DFT results

DFT-PBEsol run on MnCu3 (Cmmm, no. 65), +0.75% axial strain in the [010] direction (remark: not the ground state) finished: net magnetic moment μ = 0.9 μB per atom
PW91 run on K2NiO2 (I4/mmm, no. 139), (001) plane strained biaxially by -1.2% finished: largest atomic spin magnetic moment = 1.264 Bohr magnetons, E_strain = 1.047 meV atom⁻¹, average in-plane stress (σxx + σyy)/2 (tensile > 0) = -0.719 GPa